First-principles data

Crystal, Space group, Functional, Remark, Result
Ca10Pt7Ge3, "P6_3/mcm, no. 193", r2SCAN, -, absorption of a small sphere in water (400 to 700 nm) 24 μm²/μm³; absorption of a small sphere in water (700 to 1350 nm) 5.1 μm²/μm³
TiIrAuZn, "P4mm, no. 99", r2SCAN, -, nearest neighbours (Ti–Ir) 2.61 Å; nearest neighbours (Ir–Zn) 2.67 Å; nearest neighbours (Au–Zn) 2.75 Å
Ta5Nb4Al, "C2/m, no. 12", r2SCAN, -, colour CIELAB (L*) 81; colour CIELAB (a*) 2; colour CIELAB (b*) 9; colour CIELAB (C*) 9
In2HfI2Br4, C2/m, r²SCAN+rVV10, -, electron density of states mass 2.6 m_e; effective density of conduction states at 300 K 1e+20 per cm³; distance to the next conduction band 0.00 eV; hole mass 1.1 m_e; hole density of states mass 1.9 m_e; effective density of valence states at 300 K 6.3e+19 per cm³
Ru2NbSi, "P4/mmm, no. 123", r2SCAN, -, theoretical band gap 0.00 eV
K4TiS4, "P4_2/nmc, no. 137", HSE06, -, theoretical least direct gap 3.74 eV; theoretical band gap with spin-orbit coupling 3.74 eV
Zr5Ge2Bi2, Cmce, r2SCAN, -, field gradient Vzz (Ge) 6.69 ×10²¹ V/m²; field gradient's asymmetry (Ge) 0.12; quadrupole coupling size (Ge) 31.7 MHz; highest NQR line (Ge) 5.28 MHz; field gradient Vzz (Bi) 18.1 ×10²¹ V/m²; field gradient's asymmetry (Bi) 0.39
V2GaC, "R-3m, no. 166", r2SCAN, "metallic, and in good metals electrons carry most of the heat", electronic thermal conductivity by Wiedemann Franz at 300 K 30 W/(m K); bulk over shear modulus 1.72; longitudinal sound speed 6.82 km/s; transverse sound speed 3.90 km/s; mean sound speed 4.34 km/s; Debye temperature 565 K; minimum lattice thermal conductivity 1.6 W/(m K)